DFT results

Formula & Symmetry & Case & Theory & Remark & Surface energy [J/m2] \\
\hline
orthorhombic Ir5Ru(100) surface & Cmmm & film thickness 5.7 Å & r2SCAN+SOC & doubtful: it includes the strain energy of another functional's geometry & 3.19 \\
tetragonal InCu8(100) surface & I4/mmm & film thickness 15.5 Å & r2SCAN+D3(BJ) & - & 2.13 \\
monoclinic GaNi3Mn(001) surface & C2/c & film thickness 8.2 Å & HSE06 hybrid DFT & doubtful: it includes the strain energy of another functional's geometry & 1.50 \\
tetragonal Ti2HfSi2(101) surface & P4/mbm & film thickness 9.0 Å & r2SCAN+SOC & doubtful: it includes the strain energy of another functional's geometry & 2.45 \\
orthorhombic NiPd2Te2(010) surface & Ibam & film thickness 22.5 Å & HISS & doubtful: it includes the strain energy of another functional's geometry & 0.19 \\
monoclinic V2Y2O7(110) surface & C2/m & film thickness 10.7 Å & r2SCAN meta-GGA & - & 0.99 \\
Ru6Pt & R-3m & (11-20) surface, 5.4 Å film & HSE06 hybrid DFT & doubtful: it includes the strain energy of another functional's geometry & 2.89 \\
monoclinic Si2CGe(100) surface & C2 & film thickness 17.2 Å & MACE-MPA-0 (machine-learned potential) & - & 0.94 \\
Mg2LaZn4 & I4/mmm & (100) surface, 3.5 Å film & r2SCAN meta-GGA & - & 1.12 \\
hexagonal AuIr2La3Mg3(10-10) surface & P-62m & film thickness 13.1 Å & DFT (PBEsol) & - & 1.00 \\
monoclinic lanthanum dititanate (La2Ti2O7) & C2/m & (110)-oriented surface, film thickness 17.3 Å & r2SCAN+rVV10 & - & 0.98 \\
cubic GaNi2V(110) surface & Fm-3m & film thickness 4.0 Å & HSE06 hybrid DFT & doubtful: it includes the strain energy of another functional's geometry & 1.97 \\
monoclinic AlAg2(010) surface & P21/m & film thickness 8.9 Å & HSE06 hybrid DFT & doubtful: it includes the strain energy of another functional's geometry & 0.99 \\
BaZn2AlSn & I4mm & (100) surface, 11.5 Å film & HSE06 hybrid DFT & doubtful: it includes the strain energy of another functional's geometry & 0.74 \\
orthorhombic InBiSe3(001) surface & Pnma & film thickness 13.5 Å & r2SCAN+SOC & doubtful: it includes the strain energy of another functional's geometry & 0.09 \\
cubic In2Y6C(111) surface & Fm-3m & film thickness 22.4 Å & DFT (PBEsol) & - & 1.08 \\